First-principles data

Task: estimate the r2SCAN meta-GGA result for TaAgAl (P4/nmm).
Answer: volume 17 Å³/atom

Q: What does DFT (PBEsol) give for Mg2Zn2S3Te (Amm2) (at 2 GPa)?
A: The volume is 22 Å³/atom.

Task: estimate the DFT-LDA result for Li2CdGeSe2Te2 (No. 42) ((010) biaxial strain, ε = -1%).
Answer: volume 26 Å³/atom

Task: estimate the OFR2 result for phenacite-type Ge3N4 (at p = 5 GPa).
Answer: volume 12 Å³/atom